Calculated properties

crystal	space group	case	theory	result
LiReNF$_5$	P$\bar{1}$, No. 2	-	r2SCAN meta-GGA	volume 14.0 Å³/atom
ScWB$_4$	Immm, No. 71	-	r2SCAN meta-GGA	net moment 0.00 μB/atom
Rb$_2$Mn$_3$S$_4$	C222, No. 21	-	DFT (PBE)	largest atomic moment 3.74 μB; magnetisation 0.27 T
Cs3BO3	P63/m	-	r2SCAN+rVV10	density 4.74 g/cm³; energy above competing phases 39 meV/atom
NaZn$_4$AsP$_2$	R$\bar{3}$m, No. 166	-	r2SCANh	calculated least direct gap 1.67 eV; density 4.58 g/cm³; energy above competing phases -6 meV/atom
K$_2$Li$_3$I$_5$	Immm, No. 71	-	r2SCAN+rVV10	energy of formation -1.42 eV/atom
Mn$_2$FeBe$_3$	P6$_3$/mmc, No. 194	-	r2SCAN meta-GGA	energy of formation -0.09 eV/atom
tetragonal Fe2NiMgTe4	I-42m	-	r2SCAN meta-GGA	volume 27.6 Å³/atom
chromous fluoride	P2$_1$/c, No. 14	double counting: following, kelvin: 600	PBEsol+DMFT at 600 K, paramagnetic	paramagnet's gap by DMFT 3.5 eV; paramagnet's largest lasting local moment along one axis by DMFT 3.9 μB; largest instantaneous local moment along one axis by DMFT 3.96 μB
FeCrVO$_7$	P$\bar{1}$, No. 2	-	r2SCAN+U	calculated least direct gap 2.30 eV
MgBe$_2$Se$_3$	Cc, No. 9	-	r2SCAN+rVV10	density 3.92 g/cm³; energy above competing phases 58 meV/atom; cohesive energy 4.01 eV/atom
lithium calcium orthosilicate	I$\bar{4}$2m, No. 121	-	AFQMC on cohesion (with the RPA's size correction)	cohesive energy by AFQMC 5.56 eV per atom; share of the cohesive energy that comes from correlation 30 %
cubic PbMn$_7$O$_{12}$	-	-	r2SCAN meta-GGA	density 6.38 g/cm³; energy above competing phases 10 meV/atom; cohesive energy 4.96 eV/atom; states at Fermi level 0.13 per eV per atom
ThPdGa	P$\bar{6}$2m, No. 189	-	r2SCAN meta-GGA	net moment 0.00 μB/atom
FeNi$_3$Al$_2$Si$_2$	P1, No. 1	-	r2SCAN meta-GGA	density 6.23 g/cm³; energy above competing phases 31 meV/atom; cohesive energy 4.90 eV/atom; states at Fermi level 0.21 per eV per atom
LiHf$_2$PTe$_2$	P$\bar{3}$m1, No. 164	-	r2SCAN meta-GGA	volume 22.2 Å³/atom